{"compound": "SrBe6ON4", "space_group": "C2/c", "method": "r2SCAN meta-GGA", "mean atoms-in-molecules (AIM) basin volume for Sr [Å^3]": 16.3, "mean atoms-in-molecules (AIM) basin volume for Be [Å^3]": 1.4, "mean atoms-in-molecules (AIM) basin volume for O [Å^3]": 14.1, "mean atoms-in-molecules (AIM) basin volume for N [Å^3]": 15.2}